[rev-vdW-DF2] dissociation of adsorbed HI into adsorbed H and I on Al/Ni-terminated NiAl(110) (remark: not checked against measurements): reaction energy (each species adsorbed separately) = -1.55 eV
[r2SCAN+rVV10//rev-vdW-DF2] AlHCl(a) → AlCl(a) + H(a) on the Ni(111) facet (remark: this method puts whole depositions too far uphill): reaction energy (each species adsorbed separately) = -0.83 eV
[r2SCAN+rVV10] H-terminated Si(110) except at the reaction site, reaction I* + H* → HI(g) (recombinative desorption) at two bonded surface atoms (Ge-I and Ge-H), 1.25 nm² cell (remark: not checked against measurements): reaction energy (to the separated products) = 2.45 eV, reaction energy (to the adsorbed products, before desorption) = 2.02 eV, desorption energy of the gaseous product = 0.43 eV
[optB88-vdW//rev-vdW-DF2] reaction RuHF4* + H* → RuF4* + H2* on Al-terminated RuAl(100) (remark: this method puts whole depositions too far uphill): reaction energy (each species adsorbed separately) = 0.15 eV
[r2SCAN+rVV10//rev-vdW-DF2] the reaction CH2NH* → CH2* + NH* on Ir(111) (remark: not checked against measurements): reaction energy (each species adsorbed separately) = -0.11 eV
[ωB97M-V//r2SCAN+rVV10 with a CCSD(T) cluster correction] stepped 4H-SiC(000-1) surface with bilayer steps, H-terminated except at the reaction site, reaction C2H4(g) → C2H4* (addition to dangling bonds; one C atom bonds to the bare site) at a bare Si atom at a step's edge, a neighbouring Si bears H, 2.62 nm² cell (remark: not checked against measurements): reaction energy (from the separated reactants to the product) = -0.92 eV
[optB88-vdW//r2SCAN+rVV10] methylated a-SiO2 representing SiOCH, with surface densities of 2.8 nm⁻² for Si-CH3 and 1.4 nm⁻² for OH, reaction O-H* + Ru(EtCp)2 → O-Ru(EtCp)* + EtCpH (Ru(EtCp)2 = bis(ethylcyclopentadienyl)ruthenium) at a full inhibitor layer of bis(dimethylamino)dimethylsilane (bound by SiMe2(NMe2)2 + H* → SiC4H12N* + C2H7N; 0.7 per nm²), 1.45 nm² cell (remark: not checked against measurements; one patch of a glass that a learned potential made; the slab may have a lower form): reaction energy (from the separated reactants to the adsorbed products) = 0.47 eV, reaction energy (from the separated reactants to the separated products) = 2.01 eV
[optB88-vdW//rev-vdW-DF2] dissociation of adsorbed WBr3 into WBr2* and Br* on Si-terminated t-WSi2(112) (tetragonal) (remark: this method puts whole depositions too far uphill): reaction energy (each species adsorbed separately) = -0.27 eV
[r2SCAN+rVV10] bare Co(0001) slab, reaction [C2H3O2]* + HfCl4 → Cl* + [C2H3O2]HfCl3* at a full inhibitor layer of acetic acid (bound by AcOH → C2H3O2* + ½ H2; 6.8 per nm²), 1.47 nm² cell (remark: not checked against measurements): reaction energy (from the separated reactants to the adsorbed products) = -1.29 eV
[optB88-vdW//rev-vdW-DF2] elementary step BI(ads) + H(ads) → HI(ads) + B(ads) on Mo(321) (remark: not checked against measurements): reaction energy (each species adsorbed separately) = 0.99 eV
[rev-vdW-DF2//r2SCAN+rVV10] otherwise clean Si(001)-2×1, reaction AsH2* → AsH* + H* (decomposition of an adsorbed fragment; the group's H moves to a surface Si atom that is bonded to its site, and its As atom bonds to a surface Si atom that is bonded to its site) at neighbouring atoms of two dimers in one row (Si-AsH2 and Si-H), 2.36 nm² cell (remark: not checked against measurements; the reference surface isn't in its lowest form): reaction energy (to the product, at the best site found) = -1.38 eV
[RPBE//rev-vdW-DF2] CH3(ads) → CH2(ads) + H(ads) on Si-terminated RhSi(011) (MnP type, axes b < a < c) (remark: not checked against measurements): reaction energy (each species adsorbed separately) = 0.98 eV
[r2SCAN+rVV10//rev-vdW-DF2] elementary step O2* → 2O* on Ru(0001) in the presence of 2.5 acac* per nm², 1.59 nm² cell, acac: acetylacetonate (remark: not checked against measurements; an adsorbed state may be short-lived): reaction energy (each species adsorbed separately) = -3.40 eV
[PBE0-D3(BJ) on r2SCAN+rVV10 geometries] amorphous TiO2, reaction Ti-O + H2O → Ti-OH + H-O of one molecule with one Ti-O bond, lowest found in a search over such bonds (remark: the same calculation in r2SCAN+rVV10 missed its lab check on reaction energies; a learned potential made the glass; the search is unsure in glasses with a metal; the attacked bond doesn't fully break): reaction energy (from the free gas and the empty glass, negative if favourable) = -0.76 eV
[rev-vdW-DF2//r2SCAN+rVV10] bare W(110) slab, reaction HfCp(NMe2)3 → Hf(NMe2)3* + C5H5* (HfCp(NMe2)3 = (cyclopentadienyl)tris(dimethylamido)hafnium), 1.13 nm² cell (remark: not checked against measurements): reaction energy (from the separated reactants to the adsorbed products) = -3.17 eV
[optB88-vdW//rev-vdW-DF2] reaction cyclo[CCCHCHCH]* → CCHCHCHC* on Si/Ti-terminated C54-TiSi2(131) (axes a < b < c) (remark: not checked against measurements): reaction energy (each species adsorbed separately) = 0.42 eV
[r2SCAN+rVV10//rev-vdW-DF2] reaction hfac* → CF3CCHC(CF3)O* + O* on Al-terminated θ-CuAl2(001), hfac: hexafluoroacetylacetonate (remark: not checked against measurements; the surface itself rearranges): reaction energy (each species adsorbed separately) = -1.44 eV
[RPBE//rev-vdW-DF2] loss of one H atom from adsorbed CH3CCH to the surface, forming CH3CC* and H*, on Al-terminated Al3Ta(110) (remark: not checked against measurements): reaction energy (each species adsorbed separately) = 0.59 eV
[r2SCAN+rVV10//rev-vdW-DF2] CF3C(O)CO(a) → CF3CO(a) + CO(a) on the rhodium (211) surface (remark: not checked against measurements; the slab's lower magnetic state isn't used): reaction energy (each species adsorbed separately) = -1.07 eV
[r2SCAN+rVV10] amorphous Si3N4 with 4.3 NH2 and 4.3 NH per 100 Å² of surface, reaction N-H* + MoO2Br2 → N-MoO2Br* + HBr at a full inhibitor layer of acetylacetone (enol) (bound by Hacac + NH2* → C5H7O2* + NH3; 3.4 per nm²), 1.16 nm² cell (remark: not checked against measurements; its edge-sharing tetrahedra may be unusually reactive; one patch of a glass that a learned potential made; other bonds change too; the slab has a lower form): reaction energy (from the separated reactants to the adsorbed products) = 0.07 eV
[optB88-vdW//rev-vdW-DF2] surface reaction CH3C_ads → CH2C_ads + H_ads on CoSi(100), Co/Si termination (remark: not checked against measurements): reaction energy (each species adsorbed separately) = 0.41 eV
[optB88-vdW//rev-vdW-DF2] *SiH2N(C(CH3)(NCH(CH3)2))(CH(CH3)2) → *iPr-amd + *SiH2 step on copper (111), iPr-amd: N,N'-diisopropylacetamidinate (remark: not checked against measurements): reaction energy (each species adsorbed separately) = 0.62 eV
[r2SCAN on r2SCAN+rVV10 geometries] amorphous SiO2 network averaging 1/6 OH group per Si atom (model stoichiometry Si36O75H6), reaction Si-O + HF → Si-F + H-O of one molecule with one Si-O bond, at one 1.62 Å bond picked as typical, with the attacked Si bonded to 4 O, and the leaving O to 2 Si at an angle of 142° to the bond (remark: the same calculation in r2SCAN+rVV10 missed its lab check on reaction energies; the glass is a bond-switching model): reaction energy (from the free gas and the empty glass, negative if favourable) = -0.05 eV
[optB88-vdW//rev-vdW-DF2] decomposition of adsorbed Al(CH3CH(CH2)CH3)3Cl to adsorbed Al(CH3CH(CH2)CH3)3 and adsorbed Cl on γ-TiAl(110) with Al termination (remark: this method puts whole depositions too far uphill): reaction energy (each species adsorbed separately) = 0.37 eV
[r2SCAN+rVV10] hydroxylated α-Al2O3(0001), with 15.3 bridging OH per nm², reaction O-H* + (O)2HfCl2* → (O)3HfCl* + HCl (later ligand exchange; following O-H* + HfCl4 → O-HfCl3* + HCl and then O-H* + O-HfCl3* → (O)2HfCl2* + HCl; the grafted Hf is bonded to two O and two OH of the surface), 1.37 nm² cell (remark: not checked against measurements): reaction energy (to the separated products) = 1.30 eV, reaction energy (to the separated products, at the best site found) = 1.24 eV, reaction energy (to the adsorbed products, before desorption) = 0.96 eV, desorption energy of the gaseous product = 0.34 eV
[r2SCAN+rVV10//rev-vdW-DF2] surface reaction PH3_ads → PH2_ads + H_ads on CoAl(110), Al/Co termination (remark: not checked against measurements; the slab's lower magnetic state isn't used): reaction energy (each species adsorbed separately) = -1.23 eV
[rev-vdW-DF2 on r2SCAN+rVV10 geometries] vitreous Si4O5N2, reaction Si-O + H2O → Si-OH + H-O of one molecule with one Si-O bond, at one 1.65 Å bond picked for a low transition state, with the attacked Si bonded to 2 O and 2 N, and the leaving O to 2 Si at an angle of 91° to the bond (remark: the same calculation in r2SCAN+rVV10 missed its lab check on reaction energies; a learned potential made the glass): reaction energy (from the free gas and the empty glass, negative if favourable) = -0.96 eV
[rev-vdW-DF2//r2SCAN+rVV10] Re(0001) with 1.0×10¹⁴ O/cm² on its terrace, etch step *ReO + *O → ReO2(g) (the Re is an adatom, and takes O from the terrace), 1.05 nm² cell (remark: not checked against measurements; the open-shell product is less sure): reaction energy (to the separated products) = 5.61 eV, desorption energy of the gaseous product = 5.31 eV, desorption energy of the gaseous product (from its lowest adsorbed form found) = 5.81 eV
[rev-vdW-DF2] the reaction SiCl2F* → SiClF* + Cl* on Si-terminated PtSi(011) (axes b < a < c) (remark: not checked against measurements): reaction energy (each species adsorbed separately) = -0.34 eV
[RPBE//rev-vdW-DF2] the reaction CH2C* → CH2* + C* on Ni/Si-terminated NiSi(010) (axes b < a < c) (remark: not checked against measurements): reaction energy (each species adsorbed separately) = 0.34 eV
[rev-vdW-DF2 on r2SCAN+rVV10 geometries] porous organosilicate glass (SiCOH) with two methyl groups to three Si (modelled as Si27C18O45H54), reaction Si-CH3 + NH3 → Si-NH2 + CH4 of one molecule with one Si-CH3 bond, at one 1.84 Å bond picked for a low transition state and for a low product, with the attacked Si bonded to 3 O and 1 C, and the leaving C to 3 H and 1 Si at angles of 111°, 111° and 111° to the bond (remark: the same calculation in r2SCAN+rVV10 missed its lab check on reaction energies; the glass is a bond-switching model): reaction energy (from the free gas and the empty glass, with the by-product removed to the gas, negative if favourable) = -0.72 eV
[ωB97M-V//r2SCAN+rVV10] hydroxylated monoclinic ZrO2 (-111) surface with a bridging OH density of 4.5 nm⁻², reaction O-H* + Hf(NEtMe)4 → O-Hf(NEtMe)3* + HNEtMe (Hf(NEtMe)4 = tetrakis(ethylmethylamido)hafnium), 1.33 nm² cell (remark: not checked against measurements): reaction energy (from the separated reactants to the adsorbed products) = -4.91 eV, reaction energy (from the separated reactants to the separated products) = -3.34 eV, desorption energy of the gaseous product = 1.57 eV